Simulation summary

At the HSE06 level, Ga on Si's site next to Zn on Si's site in diamond cubic Si (Fd-3m) (charge 0, spin 1/2, about Cs symmetry, nucleus: Ga with 3 Si at 2.36 to 2.38 Å, part of the defect, 4.12 Å from the atom with the most spin) (remark: probably depends on the cell's size) shows a Voronoi spin population of the atom of 0.010 electrons, a spin-up minus spin-down s occupation in the atom's PAW sphere of -0.001 electrons, an atomic p spin population ρ_p (PAW sphere) of 0.013 electrons and a d-orbital spin population in the atom's PAW sphere of 0.003 electrons.